CaLa2Te3, (10-10) film, about 12 Å thick ({211} on the underlying cubic axes), with Y for the outermost La by HISS → theoretical band-gap energy 0.00 eV
SnZrSe4 (space group P2_1/m), 2D sheet, 2 layers thick by r²SCAN+D3(BJ) → electron affinity (EA) 5.27 eV
Rh2MoTi3 (space group P-3m1), silver at the rhodium position (next to 8 Ti), substituted fraction x = 1/12 by DFT-r2SCAN → density of states within about 0.4 eV of the Fermi energy 0.549 states/eV per atom
RuMoVTa (space group P4mm), rhenium at the molybdenum position, substituted fraction x = 1/8 by DFT-PBEsol → substitutional energy -0.37 eV
Al4CuPt (001) surface (space group C2/m), t_film = 7.0 Å by DFT-HSE06 → density of states within about 0.2 eV of the Fermi energy 0.340 states/eV per atom
Ti2WSi2, (101) film, about 11 Å thick (on the ordered crystal's own axes) by DFT-HSE06 → theoretical band-gap energy 0.00 eV
Mo5WTa6 (space group C2/m), vanadium at the molybdenum position (site 3 of 3), substituted fraction x = 1/10 by DFT-HSE06 → density of states within about 0.4 eV of the Fermi energy 0.696 states/eV per atom
VKCl6 (110) surface (space group F-43m), t_film = 13.6 Å by DFT-r2SCAN → IP 7.56 eV
SnAl2Sr3Ge (space group Imm2) by DFT-r2SCAN → unit-cell edge length a 4.364 Å, b 4.935 Å, c 19.60 Å
IrYSi (010) surface (space group Pnma), t_film = 8.4 Å by DFT (LDA) → WF 3.60 eV
Al2MoTi3 (10-10) surface (space group P-3m1), t_film = 15.4 Å by DFT (LDA) (remark: doubtful: it includes the strain energy of another functional's geometry) → surface energy σ 2.52 J/m²
Mo3WS4Se4 (space group Imm2) by rVV10 → theoretical maximum gap around the Fermi energy 0.838 eV, theoretical energy gap between occupied and unoccupied states 0.838 eV
Al3ZnEu (space group F222) by DFT-HSE06 → density of states within about 0.4 eV of the Fermi energy 0.219 states/eV per atom, near-EF spin polarization 3.76 %, largest single-site spin moment (m_max) 6.978 Bohr magnetons
FeMnAs (10-10) surface (space group P-62m), t_film = 16.1 Å by DFT-HSE06 → density of states within about 0.2 eV of the Fermi energy 0.314 states/eV per atom, near-EF spin polarization 5.46 %, largest single-site spin moment (m_max) 4.000 Bohr magnetons
Zn8SSe7 (space group P3m1), neutral missing selenium atom (site 1 of 7), vs. pure elements, 48 atoms/cell by r²SCAN+D3(BJ)-ATM → energy of formation 4.03 eV
WV8 (101) surface (space group I4/mmm), t_film = 11.3 Å by r²SCAN+D3(BJ) → density of states within about 0.2 eV of the Fermi energy 1.226 states/eV per atom
Co3CuAl2 (space group P4mm) by DFT-PBEsol → density of states within about 0.4 eV of the Fermi energy 0.834 states/eV per atom, near-EF spin polarization -32.58 %, largest single-site spin moment (m_max) 1.381 Bohr magnetons
ZnAgHf (100) surface (space group P4/nmm), t_film = 7.8 Å by DFT-HSE06 → density of states within about 0.2 eV of the Fermi energy 0.562 states/eV per atom
MgRh3In2 (space group P-3m1), (10-10) surface, 15.5 Å film by DFT (LDA) (remark: doubtful: it includes the strain energy of another functional's geometry) → surface energy σ 2.22 J/m²
Ir2Ti2SiGe (space group Pmn2_1) by HSE12 → density of states within about 0.4 eV of the Fermi energy 0.455 states/eV per atom, mixing energy relative to TiIrSi and TiIrGe in the Pnma structure 2.845 meV/atom
PbMg2S3 (space group P-3m1) by PET-OMat-S (machine-learned potential) (remark: without LO-TO splitting) → highest optical phonon frequency at Γ 340 cm⁻¹
La2AgSi2 (space group C2/m), (010) surface, 4.4 Å film by DFT-r2SCAN → WF 2.56 eV
Ga2NiFe (space group P4/mmm), ruthenium at the iron position, substituted fraction x = 1/8 by rMS-RPBEl → density of states within about 0.4 eV of the Fermi energy 0.536 states/eV per atom, near-EF spin polarization -24.22 %, total spin magnetic moment of the cell 13.54 Bohr magnetons, largest single-site spin moment (m_max) 2.364 Bohr magnetons
CdAg2SiSeTe3 (010) surface (space group Cm), t_film = 4.4 Å by DFT-r2SCAN → electron affinity (EA) 3.50 eV